rhombohedral YTi₃O₆ (space group R3) was studied in optB88-vdW (remark: doubtful: it includes the strain energy of another functional's geometry), where its Y₂O₃–Ti₂O₃ mixing energy (R3̄c endmembers as reference) equals 75.92 meV per atom.